With r2SCAN+rVV10, we obtain for pseudomorphic Ir on Al(111) (3 monolayers) an electron work function of 5.58 eV, a minimum first-layer–substrate Al distance of 2.54 angstrom, an unsigned Hirshfeld spin moment per atom in the outermost layer of 0.00 μB and a surface-layer d-band centre with respect to the Fermi level of -2.13 eV.
With rev-vdW-DF2, we obtain for CO on Ru(0001) (1.02 nm² cell) (remark: the surface itself rearranges; at best metastable in rev-vdW-DF2; a forced packing, past saturation) a WF at 19.6 per nm² of 7.12 eV and an average Bader charge per adsorbate at a coverage of 19.6 nm⁻² of -0.20 e.
Calculations on CHC on Mo(111) (1.2 nm² cell) with rev-vdW-DF2 (remark: lies above a mixture of thinner and denser layers in rev-vdW-DF2) yield a WF at 11.6 per nm² of 4.30 eV and an average Bader charge per adsorbate at a coverage of 11.6 nm⁻² of -0.95 e.
With r2SCAN+rVV10, we obtain for single Re adatom on free-standing pristine graphene (where it lands, in a periodic sheet of 72 atoms) a Φ (atom side) of 4.18 eV.
With rev-vdW-DF2, we obtain for Al/Ni-terminated NiAl(110) bearing a Me-amd adlayer (0.94 nm² cell, Me-amd: N,N'-dimethylacetamidinate) (remark: the surface itself rearranges; a forced packing, past saturation) a WF at 5.3 per nm² of 3.15 eV and an average Bader charge per adsorbate at a coverage of 5.3 nm⁻² of -0.85 e.
Calculations on CH3CH(CH2)CH3* on Al-terminated θ-CuAl2(001) (1.46 nm² cell) with rev-vdW-DF2 yield a WF at 0.7 per nm² of 4.05 eV, an average Bader charge per adsorbate at a coverage of 0.7 nm⁻² of -0.74 e, a WF at 1.4 per nm² of 4.07 eV, an average Bader charge per adsorbate at a coverage of 1.4 nm⁻² of -0.73 e, a WF at 2.7 per nm² of 4.04 eV and an average Bader charge per adsorbate at a coverage of 2.7 nm⁻² of -0.72 e.
With r2SCAN+rVV10, we obtain for a coherent epitaxial Pd layer on the clean TiN(111) surface with Ti as the outermost substrate layer (1 monolayer) (remark: the slab's magnetism may be an artefact) an electron work function of 4.15 eV, a minimum first-layer–substrate Ti distance of 2.64 angstrom, a Bader atomic charge averaged over the first layer of -0.65 e, an unsigned Hirshfeld spin moment per atom in the outermost layer of 0.00 μB and a surface-layer d-band centre with respect to the Fermi level of -2.54 eV.
Calculations on an adlayer of atomic F on Ni-terminated δ-Ni2Si(100) (axes b < a < c) (1.05 nm² cell) with rev-vdW-DF2 (remark: the surface itself rearranges) yield a WF at 5.7 per nm² of 6.33 eV, an average Bader charge per adsorbate at a coverage of 5.7 nm⁻² of -0.84 e, a WF at 7.6 per nm² of 6.75 eV, an average Bader charge per adsorbate at a coverage of 7.6 nm⁻² of -0.83 e, a WF at 9.6 per nm² of 6.65 eV and an average Bader charge per adsorbate at a coverage of 9.6 nm⁻² of -0.83 e.
Calculations on a free-standing 0.71 nm thick (111) film of scandium trialuminide in #221 (3 atomic layers, with 3.5 H atoms/nm² adsorbed in an ordered layer on the top face) with RPBE on rescaled r2SCAN geometries (remark: this method missed its lab check on elements' work functions) yield an electron work function W, mean of the top and bottom sides of 4.06 eV.
With PBEsol on rescaled r2SCAN geometries, we obtain for a free-standing 0.43 nm diameter [100] nanowire of iridium in #225 (4 atoms per repeat) (remark: this method missed its lab check on elements' work functions) a Φ of 4.96 eV.
With rev-vdW-DF2, we obtain for CH3O adlayer on the Ni/Si-terminated NiSi(111) surface (1.16 nm² cell) (remark: may be far too high, as forms that rebuild the surface were set aside) a WF at 10.4 per nm² of 3.26 eV and an average Bader charge per adsorbate at a coverage of 10.4 nm⁻² of -0.82 e.
With rev-vdW-DF2, we obtain for an OH adsorbate layer on Si-terminated IrSi(011), indexed with b < a < c (1.57 nm² cell) (remark: the surface itself rearranges; at best metastable in rev-vdW-DF2) a WF at 12.7 per nm² of 4.74 eV and an average Bader charge per adsorbate at a coverage of 12.7 nm⁻² of -0.73 e.
With RPBE//r2SCAN+rVV10, we obtain for initially bare Cu(100), after adsorbing 1.0 I per nm² (1.01 nm² cell) (remark: r2SCAN+rVV10 missed its lab check on level shifts) a WF of 4.30 eV and a change in surface work function compared with the surface before modification of -0.04 eV.
With r2SCAN+rVV10, we obtain for W lattice-matched in-plane to an Pd(100) substrate (3 monolayers) (remark: the slab's magnetism may be an artefact) an electron work function of 4.91 eV, a minimum first-layer–substrate Pd distance of 2.71 angstrom, a Bader atomic charge averaged over the first layer of 0.38 e, an unsigned Hirshfeld spin moment per atom in the outermost layer of 0.00 μB and a surface-layer d-band centre with respect to the Fermi level of 0.00 eV.
Calculations on a free-standing 0.73 nm thick (110) film of Au in Fm-3m (5 atomic layers) with PBEsol on rescaled r2SCAN geometries (remark: this method missed its lab check on elements' work functions) yield a Φ of 5.08 eV.
With rev-vdW-DF2, we obtain for W adatoms on W(110) (1.14 nm² cell) a WF at 0.9 per nm² of 4.57 eV, an average Bader charge per adsorbate at a coverage of 0.9 nm⁻² of -0.18 e, a WF at 14.1 per nm² of 4.99 eV and an average Bader charge per adsorbate at a coverage of 14.1 nm⁻² of -0.07 e.